First-principles data

Task: estimate the harmonic transition-state theory on RPBE//rev-vdW-DF2 result for the reaction RuCl2(CO)3* + Al* → RuCl(CO)3* + AlCl* on Ru(0001) precovered with 13.2 Al per nm² (1.59 nm² cell) (remark: an adsorbed state may be short-lived; it may split as it lands; the surface itself rearranges; the search may have missed a lower arrangement of the layer; only an estimate, as no saddle converged; may be too fast, as any rise to the separated fragments isn't counted).
Answer: log10 of the forward rate constant in site⁻¹ s⁻¹ at 200 °C and unit coverages 13.0, log10 of the forward rate constant in site⁻¹ s⁻¹ at 300 °C and unit coverages 13.1 and log10 of the forward rate constant in site⁻¹ s⁻¹ at 400 °C and unit coverages 13.1

Q: What does harmonic transition-state theory on r2SCAN+rVV10//rev-vdW-DF2 give for the reaction Rh(cyclo[CH2CH2CHCHCH2CHCHCH])(EtCp)* → Rh(EtCp)* + cyclo[CH2CH2CHCHCH2CHCHCH]* on Rh(111) (remark: the same calculation in rev-vdW-DF2 missed its lab check on barriers; an adsorbate's ring lies on the surface, and has nearly left its metal; DFT didn't follow the whole path; the slab's lower magnetic state isn't used)?
A: The log10 of the forward rate constant in s⁻¹ at 200 °C is 1.8, the log10 of the forward rate constant in s⁻¹ at 300 °C is 3.7 and the log10 of the forward rate constant in s⁻¹ at 400 °C is 5.1.

Task: estimate the harmonic transition-state theory on optB88-vdW//rev-vdW-DF2 result for Mo(PF₃)₆(ads) → Mo(PF₃)₅(ads) + PF₃(ads) on H-covered Mo(110), initial H coverage 4.6 atoms nm⁻² (1.75 nm² cell) (remark: the same calculation in rev-vdW-DF2 missed its lab check on clean surfaces' barriers; a ligand is bound by another atom than usual; only an estimate, as no saddle converged; may be too fast, as any rise to the separated fragments isn't counted).
Answer: log10 of the forward rate constant in s⁻¹ at 200 °C 9.4, log10 of the forward rate constant in s⁻¹ at 300 °C 9.8 and log10 of the forward rate constant in s⁻¹ at 400 °C 10.1